First-principles data

With PBE, we obtain for hexagonal TiNbAlC (P63mc) an elastic constant C33 of 272.4 GPa, an elastic constant C44 of 124.8 GPa, a Poisson's ratio (Hill average) of 0.208, a longitudinal speed of sound in a polycrystal of 7.729 km/s, a transverse speed of sound in a polycrystal of 4.691 km/s and an elastic Debye temperature of 636.2 K.